layer of atomic F on the Ru/Si-terminated CsCl-type RuSi(110) surface, 5.5 F atoms/nm²; BEEF-vdW on rescaled rev-vdW-DF2 geometries (remark: the same calculation in rev-vdW-DF2 missed its lab check on pure metals; metastable, as a structure with another adatom moved lies lower); average binding energy per F with μ_F = E(HF, g) − ½ E(H₂, g), negative if exothermic: -0.78 eV